rev-vdW-DF2 run on Rh(CH2CHCH2)(CO)2* dissociation into Rh(CH2CHCH2)(CO)* and CO* on O-precovered Rh(111) (7.9 O/nm²), supercell area of 1.01 nm² (remark: the saddle has no imaginary mode on a rigid slab; the layer rearranges into a higher form than its reference, and a lower one may exist; the search may have missed a lower arrangement of the layer) finished: Rh-C distance in the transition state (breaking bond) = 3.48 Å, net Bader charge on the adsorbate in the transition state = 0.26 e, zero-point correction to the forward barrier = -0.01 eV